1. MnBrCl (space group #25), bands: r2scan: constrained RPA (on r²SCAN's bands without spin) cRPA Hubbard U for the frontier d bands 5.3 eV, constrained-RPA Hund's rule coupling in the frontier d manifold 0.48 eV, U/W (cRPA, frontier d bands) 2.51, energy cost of moving an electron between two ions divided by the hopping broadening of its orbitals 6.60